Simulation summary

With r2SCAN+rVV10, we obtain for a free-standing (100) slab of antipolar orthorhombic (Pbca) Hf0.5Zr0.5O2 with 6 cation layers (cations ordered in alternating Hf and Zr planes, 2 NH3 added to each face of the 27 Å² surface cell, Miller indices for a 10.0 × 5.2 × 5.1 Å cell) (remark: not checked against measurements) an in-plane surface stress τ in the direction of the 5.06 Å cell vector (positive in tension) of -1.70 N/m, a surface stress ⊥ 5.06 Å cell edge (+ tensile, − compressive) of -0.69 N/m and an abs. shear surface stress (along the 5.06 Å cell axis) of 0.00 N/m.